Simulation summary

At the PBEsol level, Sn₅Co₂Lu₂La₂ (Cm) shows a V/N of 23.4 A^3/atom.

At the HSE06 level, CrV₂Nb (C2/m) shows a V/N of 13.9 A^3/atom.